Calculated properties

According to SCAN+rVV10, phosphorus incorporated on the selenium sublattice (next to 1 Ga and 3 Ni) in Ni5GaSe8 (nickel gallium selenide) (I-4m2) (site fraction 1/16) (remark: doubtful: it includes the strain energy of another functional's geometry) has an energy of substitution of 0.25 eV.
At the BEEF-vdW level, aluminum incorporated on the germanium sublattice (next to 4 Ir and 2 Pt) in Ir3PtGe4 (iridium platinum germanide) (Pm) (site fraction 1/16) (remark: doubtful: it includes the strain energy of another functional's geometry) shows an energy of substitution of -0.61 eV.
At the r2SCAN level, platinum incorporated on the iridium sublattice (4-fold site) in Mg2Ir5CuB2 (magnesium iridium copper boride) (P4/mbm) (site fraction 1/20) shows an energy of substitution of -0.13 eV.
At the optB88-vdW level, bismuth incorporated on the tungsten sublattice (site 3 of 3) in TaW3S4Se4 (Pm) (site fraction 1/6) (remark: doubtful: it includes the strain energy of another functional's geometry) shows an energy of substitution of 5.39 eV.
At the r2SCAN+SOC level, indium incorporated on the palladium sublattice in intermetallic YPdAl5 (P4/mmm) (site fraction 1/4) shows an energy of substitution of 4.07 eV.
At the PET-MAD-S 1.6 (machine-learned potential) level, bismuth incorporated on the germanium sublattice (site 1 of 4) in Ge4Si5C3 (P3m1) (site fraction 1/12) shows an energy of substitution of 1.60 eV.
According to LAK, Na substituting for Zn in kesterite Cu2ZnGeS4 (I-4) (1 in 4) (remark: doubtful: it includes the strain energy of another functional's geometry) has an energy of substitution of 0.26 eV.
According to r2SCAN+rVV10, Ge substituting for N in Lu2C3N6 (R32) (1 in 18) has an energy of substitution of 4.39 eV.